Simulation summary

1. BaPbSn (space group P2_1/m): r2SCAN+rVV10 mean atomic volume 36.1 A^3/atom